DFT results

## CoCuF₆ (C2/m, monoclinic)
r2SCAN+U+rVV10 results
E_form: -1.85 eV/atom

## ordered ZnSiAs₀.₅P₁.₅ (C2, monoclinic)
r2SCAN results
elastic modulus c44: 71.1 GPa
elastic modulus c55: 50.3 GPa
elastic modulus c66: 73.6 GPa
elastic modulus c15: -17.7 GPa
elastic modulus c25: 2.3 GPa
elastic modulus c35: 16.3 GPa

## W₂InAgO₈ (C2/c, monoclinic), at 600 K
r2SCAN results
median MFP of heat-carrying phonons: 10 nm
median group speed of heat-conducting phonon modes: 2.3 km s⁻¹
median lifetime of heat-carrying phonons: 4.0 ps

## LaAsO₃ (P2₁/m, monoclinic), hole carriers
r2SCAN + SOC results
maximum S²σ/τ at room temperature: 11 ×10¹⁰ W/(m K² s)
maximum S²σ/τ at 600 K: 30 ×10¹⁰ W/(m K² s)
maximum S²σ/τ at 900 K: 45 ×10¹⁰ W/(m K² s)

## CaBiCoO5 (P21/c)
r2SCAN+U and HSE06 results
wavenumber ν̃ of the most intense IR line: 429 1/cm
maximum IR mode intensity: 982 km/mol
summed IR intensity ΣI_IR: 5523 km/mol
ω_LO,max: 702 1/cm

## SrIn2N2 (P63/mmc), electrons
r2SCAN + SOC results
remark: The undoped crystal's own electrons and holes change the coefficient by 10 μV/K or more up to 10¹⁸ per cm³ at 900 K, and the second set's often at heavier doping and lower temperature too. Those values hang on the gap, and on giving electrons and holes the same relaxation time. r2SCAN usually makes a gap too narrow. HSE06 gives these bands a gap of 1.12 eV
Seebeck coefficient at 600 K and a carrier concentration of 1e+18 cm⁻³: -316 uV/K
Seebeck coefficient at 600 K and a carrier concentration of 1e+19 cm⁻³: -142 uV/K
Seebeck coefficient at 600 K and a carrier concentration of 1e+20 cm⁻³: -42 uV/K

## CrF₃ (R3̄c, rhombohedral)
r2SCAN+U results
root-mean-square displacement of Cr along one axis at 298 K: 0.068 Å
root-mean-square displacement of F along one axis at 298 K: 0.095 Å

## SrCoOSe (P63mc)
r2SCAN and HSE06 results
remark: signs depend on the cell's orientation
piezo constant e15: 0.19 C/m²
piezo constant e31: 0.23 C/m²
piezo constant e33: 0.11 C/m²